DFT results

r2SCAN (VASP, relaxed) run on Si0.5Ge0.5 contacted by an amorphous Ti0.50(Si,Ge)0.50 film incorporating sulfur on silicon site 2 (adjacent to 2 Ti, 3 Ge and 2 Si, sample 1) finished: segregation energy ΔE_seg vs. bulk = -2.28 eV, electron barrier height shift = -0.0184 eV, extra volume due to the impurity atom = 8.05 Å3
HSE06 (CP2K, on a learned potential's structure) run on O jump along Si³⁺–(CH2)_O–Ge_Si (Ge replacing Si⁴⁺) at the SiO2/Si(001) interface (model A, across, no. 12, θ(Si–O–Si) = 140°) finished: E_final − E_initial for the jump = 1.00 eV, energy barrier for the hop = 3.61 eV
CCSD(T) at the basis limit run on the insertion of AlI into H3Ge-SH finished: complex binding energy = 26.12 kJ/mol, insertion activation energy ΔE‡ = 62.02 kJ/mol, reaction energy E_rxn = -165.70 kJ/mol
r2SCAN (VASP, relaxed, force limit: 0.01) run on arsenic dopant occupying germanium site 2, surrounded by 4 Ti, 1 Ge and 1 Si, in the film of an a-Ti0.62(Si,Ge)0.38-on-Si0.5Ge0.5 contact (sample 2) finished: segregation energy ΔE_seg vs. bulk = -1.34 eV, electron barrier height shift = -0.0623 eV, extra volume due to the impurity atom = -1.31 Å3
PET-MAD (a learned potential) run on 2-fold supercell of the (11-21) ruthenium grain boundary with oxygen occupying interstice 1 finished: GB segregation energy E_seg per defect = -0.358 eV, excess volume ΔV/A = 0.207 Å
HSE06+SOC run on gallium in place of germanium at site 10, coordinated to 8 Ti and 1 Si, inside the amorphous Ti0.62(Si,Ge)0.38 layer contacting the Si0.5Ge0.5 substrate (sample 1) finished: segregation energy ΔE_seg vs. bulk = -0.114 eV, electron barrier height shift = -0.0282 eV
a tunnelling model on r2SCAN (VASP, relaxed, spin orbit: False) run on In dopant occupying void site 3, surrounded by 3 Ti and 8 Si atoms, in the film of amorphous-Ti0.50Si0.50-on-Si contact sample 25 finished: log10 of the specific contact resistance in Ω cm² = -8.74
PET-MAD (a learned potential) run on Si migration along O-Si⁴⁺-O at the Si(001)/SiO2 interface under +3.0% strain (model A, around site 1, Si-O-Si angles 118° and 132°) finished: E_form vs. the atom in crystalline Si = 4.85 eV, E_final − E_initial for the jump = -1.44 eV
LDA (VASP) run on Co Σ9(114) GB (model 2) with two interstitial F atoms at positions 1 and 3 finished: GB segregation energy E_seg per defect = -1.63 eV, GB energy = -0.833 J/m²
r2SCAN (VASP, relaxed) run on S for Si in plane 4 (site 8, with 4 Si as neighbours) at a contact of amorphous Ti0.50Si0.50 on Si, wide sample 7 finished: segregation energy ΔE_seg vs. bulk = -0.719 eV, electron barrier height shift = -0.436 eV, extra volume due to the impurity atom = 1.15 Å3
r2SCAN (VASP) run on O* on the Tc monolayer of Tc/Os/Pd(111) with +4% applied strain finished: O adsorption energy at 1/4 ML coverage = -4.01 eV, energy of adsorption of additional oxygen from 1/4 up to 1/2 monolayer coverage = -3.79 eV, differential O chemisorption energy (1/2 → 1 ML) = -3.34 eV
PET-MAD (a learned potential) run on Σ17(334) grain boundary in Mo with a vacancy at the tight site finished: GB segregation energy E_seg per defect = -2.64 eV, excess volume ΔV/A = 0.146 Å